First-principles data

LDA predicts that a neutral V_Te center in CsAuTe2Se (space group C2/c) (vs. pure elements, 40 atoms/cell) (remark: doubtful: it includes the strain energy of another functional's geometry) has a defect formation energy of 0.6 eV.
HSE06 gives a neutral V_Si center in CaGa2SiN4 (space group I-42m) (vs. pure elements, 32 atoms/cell) a defect formation energy of 11.4 eV.